Simulation summary

[r2SCAN] Pb4CdS5 (R-3m, No. 166): volume = 25.3 Å³ per atom
[r2SCAN] V2AlC (vanadium aluminum carbide) (R-3m, No. 166): density of states within about 0.2 eV of the Fermi level = 0.859 states/eV per atom, mean Fermi velocity = 2.480 10⁵ m/s